[transition-state theory on rev-vdW-DF2//r2SCAN+rVV10] bare ruthenium(0001), reaction Ru(EtCp)2 → C14H17Ru* + H* (by C-H scission; Ru(EtCp)2 = bis(ethylcyclopentadienyl)ruthenium) at a full inhibitor layer of pentanenitrile (bound by BuCN → C5H8N* + ½ H2; 2.5 per nm²), less one molecule per cell,, 1.57 nm² cell, gas at 10 Pa (remark: not checked against measurements; with estimated vibrations): Arrhenius activation energy for reaction from the adsorbed state (250 °C) = 0.91 eV, log10 of the rate constant from the adsorbed state in s⁻¹ at 250 °C = 4.3, log10(k_rev/s⁻¹) at 250 °C = 5.6, log10 of the fraction of impinging molecules that react at 250 °C = -4.4
[transition-state theory on ωB97M-V//r2SCAN+rVV10] non-crystalline Si₃N₄ with 4.3 surface NH₂ and 4.3 surface NH per square nanometer, reaction [C2H3O2]* + Mo(PhEt)2 → [C2H3O2]Mo(PhEt)* + PhEt (Mo(PhEt)2 = bis(ethylbenzene)molybdenum) at a full inhibitor layer of acetic acid (bound by AcOH + NH2* → C2H3O2* + NH3; 4.3 per nm²), less one molecule per cell,, 1.16 nm² cell, gas at 10 Pa (remark: not checked against measurements; from a constrained structure, not a true saddle; its edge-sharing tetrahedra may be unusually reactive; one patch of a glass that a learned potential made; the constraint may raise the top; the slab has a lower form; with estimated vibrations): Arrhenius activation energy for reaction from the adsorbed state (250 °C) = 2.26 eV, log10 of the rate constant from the adsorbed state in s⁻¹ at 250 °C = -10.2, log10 of the fraction of impinging molecules that react at 250 °C = -17.4
[transition-state theory on rev-vdW-DF2//r2SCAN+rVV10] amorphous SiO2 with 4.1 OH per nm², reaction O-H* + Hf(MeCp)2Me(OMe) → O-Hf(MeCp)2(OMe)* + CH4 (Hf(MeCp)2Me(OMe) = methoxo(methyl)bis(methylcyclopentadienyl)hafnium) at a full inhibitor layer of bis(dimethylamino)dimethylsilane (bound by SiMe2(NMe2)2 + H* → SiC4H12N* + C2H7N; 2.1 per nm²), 1.45 nm² cell, gas at 10 Pa (remark: not checked against measurements; one patch of a glass that a learned potential made; the slab has a lower form; with estimated vibrations): Arrhenius activation energy for reaction from the adsorbed state (250 °C) = 1.49 eV, log10 of the rate constant from the adsorbed state in s⁻¹ at 250 °C = -1.6, log10(k_rev/s⁻¹) at 250 °C = 8.7, log10 of the fraction of impinging molecules that react at 250 °C = -13.0
[transition-state theory on rev-vdW-DF2//r2SCAN+rVV10] bare Cu(111), reaction Hf(NO3)4 → HfN4O12* (with its ring open) at a full inhibitor layer of acetylacetone (enol) (bound by Hacac → C5H7O2* + ½ H2; 2.7 per nm²), 1.48 nm² cell, gas at 10 Pa (remark: not checked against measurements; the inhibitors move aside, over an unknown barrier; with estimated vibrations): Arrhenius activation energy for reaction from the adsorbed state (250 °C) = 0.16 eV, log10 of the rate constant from the adsorbed state in s⁻¹ at 250 °C = 11.6, log10(k_rev/s⁻¹) at 250 °C = -0.7, log10 of the fraction of impinging molecules that react at 250 °C = 0.0
[transition-state theory on optB88-vdW//r2SCAN+rVV10] amorphous Al2O3 with 7.2 OH per nm², reaction O-H* + MoO2Cl2 → O-MoO2Cl* + HCl at a full inhibitor layer of hexamethyldisilazane (bound by SiMe3(NHSiMe3) + H* → SiC3H9* + SiC3H11N; 2.7 per nm²), 1.11 nm² cell, gas at 10 Pa (remark: not checked against measurements; from a constrained structure, not a true saddle; one patch of a glass that a learned potential made; the products lie above the transition state; the slab has a lower form; with estimated vibrations): Arrhenius activation energy for reaction from the adsorbed state (400 °C) = 0.54 eV, log10 of the rate constant from the adsorbed state in s⁻¹ at 400 °C = 9.2, log10 of the fraction of impinging molecules that react at 400 °C = -4.4
[transition-state theory on optB88-vdW//r2SCAN+rVV10] bare tungsten(110), reaction Mo(CO)6 → Mo(CO)5* + CO* at a full inhibitor layer of butylamine (bound by BuNH2 → C4H10N* + ½ H2; 6.1 per nm²), less one molecule per cell,, 1.48 nm² cell, gas at 10 Pa (remark: not checked against measurements; from a constrained structure, not a true saddle; the inhibitors move aside, over an unknown barrier; the top may be a constrained point on the way into the layer; with estimated vibrations): Arrhenius activation energy for reaction from the adsorbed state (250 °C) = 3.08 eV, log10 of the rate constant from the adsorbed state in s⁻¹ at 250 °C = -19.3, log10(k_rev/s⁻¹) at 250 °C = -16.1, log10 of the fraction of impinging molecules that react at 250 °C = -31.2
[transition-state theory on ωB97M-V//r2SCAN+rVV10] amorphous HfO₂ with 6.7 OH per 100 Å² of surface, reaction C6H13S* + H2O → HexSH + OH* at a full inhibitor layer of hexanethiol (bound by HexSH + OH* → C6H13S* + H2O; 4.2 per nm²), 1.19 nm² cell, gas at 10 Pa (remark: r2SCAN+rVV10 missed its lab check on layers' densities and losses; one patch of a glass that a learned potential made): Arrhenius activation energy for reaction from the adsorbed state (250 °C) = 1.08 eV, log10 of the rate constant from the adsorbed state in s⁻¹ at 250 °C = 2.7, log10(k_rev/s⁻¹) at 250 °C = 12.2, log10 of the fraction of impinging molecules that react at 250 °C = -7.0
[transition-state theory on r2SCAN+rVV10] bare molybdenum(110), reaction Mo(C6H6)2 → C12H11Mo* + H* (by C-H scission) at a full inhibitor layer of (dimethylamino)trimethylsilane (bound by SiMe3(NMe2) → SiC5H14N* + ½ H2; 2.0 per nm²), less one molecule per cell,, 1.54 nm² cell, gas at 10 Pa (remark: not checked against measurements; with estimated vibrations): Arrhenius activation energy for reaction from the adsorbed state (250 °C) = 0.11 eV, log10(A / s⁻¹) for the reaction from the adsorbed state at 250 °C = 13.1, log10 of the rate constant from the adsorbed state in s⁻¹ at 250 °C = 12.1, log10(k_rev/s⁻¹) at 250 °C = 7.2
[transition-state theory on r2SCAN+rVV10] TiN(100) (clean surface), reaction [C6H5N]H* + TiCl4 → [C6H5N]TiCl3* + HCl at a full inhibitor layer of aniline (bound by aniline → C6H6N* + ½ H2; 4.5 per nm²), less one molecule per cell,, 1.78 nm² cell, gas at 10 Pa (remark: not checked against measurements; a lower path may exist; from a constrained structure, not a true saddle; the top may be a constrained point on the way into the layer; with estimated vibrations): Arrhenius activation energy for reaction from the adsorbed state (250 °C) = 2.64 eV, log10(A / s⁻¹) for the reaction from the adsorbed state at 250 °C = 13.5, log10 of the rate constant from the adsorbed state in s⁻¹ at 250 °C = -11.9, log10 of the fraction of impinging molecules that react at 250 °C = -4.3